Formula; Case; Functional; Remark; ⁷¹Ga quadrupole coupling constant (C_Q) [MHz]
amorphous InGaZnO4 cooled from the melt at 3 K/ps; Ga atom (bonded to 4 O at 1.81 to 1.93 Å), sample 2, generated by quenching, no defect introduced; HSE06 on r²SCAN geometries; "such values missed their lab check; a learned potential made the glass"; -17.0
a-InGaZnO (In:Ga:Zn = 2:1:2); "Ga atom (bonded to 5 O; 2.60 Å from the defect) at interstitial H (charge -1; as a hydroxyl; nearest metals Zn at 2.4 Å, Ga at 2.5 Å, Ga at 2.6 Å, In at 2.8 Å and Ga at 2.8 Å)"; LAK on r²SCAN geometries; "such values missed their lab check; a learned potential made the glass; the structure isn't a minimum in HSE06; it may ionize in a larger cell; metals trap two of the electrons, and in HSE06 such forms are almost never as stable as charge +1; includes a lasting rearrangement of the glass"; -24.8